MnZn3SeTe3 (Amm2, orthorhombic), at 1 GPa
functional: GGA-PBEsol
longest Te bond length in the first coordination shell: 2.671 Å
relative change in volume ΔV/V0: -1.819 %

Mg2Cd3ZnTe6 (C222, orthorhombic), uniaxial strain ∥ [100]: -0.5%
functional: r²SCAN
longest Te bond length in the first coordination shell: 2.841 Å
avg. transverse strain εT: 0.193 %

TiMo2VTe8 (Pm, monoclinic), (001)-plane biaxial strain: -1.2%
functional: PBE+D3(BJ)
longest Te bond length in the first coordination shell: 2.815 Å
εzz (z normal to the (001) plane): 0.852 %

Cd8Se3Te5 (Pm, monoclinic), uniaxial strain ∥ [010]: -3.6%
functional: r²SCAN
longest Te bond length in the first coordination shell: 2.843 Å
avg. transverse strain εT: 1.215 %

Li2Sr2CTe (Pmn21), -0.8% uniaxial strain along [100]
functional: GGA-PBEsol
longest Te bond length in the first coordination shell: 3.351 Å
avg. transverse strain εT: 0.285 %

Mo4S3Te5 (Pm, monoclinic), (001)-plane biaxial strain: +1.5%
functional: PBE+D3(BJ)
longest Te bond length in the first coordination shell: 2.787 Å
εzz (z normal to the (001) plane): -1.634 %

BeSnCTe (I212121), at 4.5 GPa
functional: r²SCAN
longest Te bond length in the first coordination shell: 2.722 Å
relative change in volume ΔV/V0: -5.041 %

BiSbGa2Te6 (Pm), -1.5% uniaxial strain along [010]
functional: PBE+D3(BJ)
longest Te bond length in the first coordination shell: 3.182 Å
avg. transverse strain εT: 0.492 %

Sb2As2Se3Te3 (Pm, monoclinic), uniaxial strain ∥ [100]: -1.2%
functional: PBE+D3(BJ)
longest Te bond length in the first coordination shell: 3.239 Å
avg. transverse strain εT: 0.575 %

Cd5Hg2SeTe6 (Imm2)
functional: r²SCAN
longest Te bond length in the first coordination shell: 2.849 Å

W3MoTe8 (Pm, monoclinic), uniaxial strain ∥ [001]: +1.5%
functional: PBE+D3(BJ)
longest Te bond length in the first coordination shell: 2.816 Å
avg. transverse strain εT: -0.247 %

Cd2HgTe3 (C222, orthorhombic)
functional: GGA-PBE
longest Te bond length in the first coordination shell: 2.881 Å

BeGeCTe (I212121)
functional: GGA-PBEsol
longest Te bond length in the first coordination shell: 2.599 Å

Cd3HgTe4 (Cm), -1.5% biaxial strain in the (010) plane
functional: GGA-PBEsol
longest Te bond length in the first coordination shell: 2.814 Å
εzz (z normal to the (010) plane): 1.638 %

Ru2CTe (Pmn2_1, orthorhombic)
functional: GGA-PBE
longest Te bond length in the first coordination shell: 3.044 Å

Ta2Mo2SeTe7 (Pm, monoclinic), (001)-plane biaxial strain: +1.5%
functional: r2SCAN+rVV10
longest Te bond length in the first coordination shell: 2.892 Å
εzz (z normal to the (001) plane): -1.590 %

GeSc2Se2Te2 (Imm2), -3% biaxial strain in the (001) plane
functional: DFT-LDA
remark: doubtful
longest Te bond length in the first coordination shell: 2.939 Å

Ge2Sb2Te5 (Cm, monoclinic), (100)-plane biaxial strain: +2.4%
functional: r²SCAN
longest Te bond length in the first coordination shell: 3.431 Å
εzz (z normal to the (100) plane): -2.337 %

Ge2STe (Pm, monoclinic), (100)-plane biaxial strain: -0.8%
functional: GGA-PBE
longest Te bond length in the first coordination shell: 3.121 Å
εzz (z normal to the (100) plane): 0.479 %

Cd2Zn4S3Te3 (Cm, monoclinic), (001)-plane biaxial strain: +1%
functional: r²SCAN
longest Te bond length in the first coordination shell: 2.815 Å
εzz (z normal to the (001) plane): -1.048 %

In2TeS (Fmmm, orthorhombic), (001)-plane biaxial strain: -0.8%
functional: r²SCAN
longest Te bond length in the first coordination shell: 2.808 Å
εzz (z normal to the (001) plane): 0.546 %

Mg3ZnTe4 (Cmmm, orthorhombic)
functional: r²SCAN
longest Te bond length in the first coordination shell: 3.150 Å

FeTeS (P2_1/c, monoclinic), uniaxial strain ∥ [010]: -1%
functional: GGA-PBE
longest Te bond length in the first coordination shell: 2.739 Å
avg. transverse strain εT: 0.150 %

Ge3Sc2Se3Te3 (C2/m, monoclinic), at 1.5 GPa
functional: GGA-PBE
longest Te bond length in the first coordination shell: 3.001 Å
relative change in volume ΔV/V0: -2.896 %

AuTeI (P2_1/c, monoclinic), (010)-plane biaxial strain: -1.5%
functional: PBE+D3(BJ)
longest Te bond length in the first coordination shell: 2.698 Å
εzz (z normal to the (010) plane): 1.776 %

TaW3Se5Te3 (Pm, monoclinic), uniaxial strain ∥ [100]: -1.5%
functional: PBE+D3(BJ)
longest Te bond length in the first coordination shell: 2.768 Å
avg. transverse strain εT: 0.271 %

Al4Se3Te3 (P2/m, monoclinic), (001)-plane biaxial strain: -0.75%
functional: PBE+D3(BJ)
longest Te bond length in the first coordination shell: 2.862 Å
εzz (z normal to the (001) plane): 1.044 %

PdTeSe (P21/c), +1.6% uniaxial strain along [001]
functional: GGA-PBE
longest Te bond length in the first coordination shell: 2.834 Å
avg. transverse strain εT: -0.839 %

Pb3Se2Te (C2/m), +2% biaxial strain in the (001) plane
functional: DFT-LDA
longest Te bond length in the first coordination shell: 3.188 Å
εzz (z normal to the (001) plane): -1.858 %

K2TeOF4 (Cmcm, orthorhombic)
functional: r²SCAN
longest Te bond length in the first coordination shell: 1.795 Å

HfZrSe2Te2 (P2/m, monoclinic), uniaxial strain ∥ [001]: +1.2%
functional: r2SCAN+D3(BJ)
longest Te bond length in the first coordination shell: 2.906 Å
avg. transverse strain εT: -0.204 %

BaAg2ZrTe4 (Cmm2, orthorhombic)
functional: GGA-PBE
longest Te bond length in the first coordination shell: 3.025 Å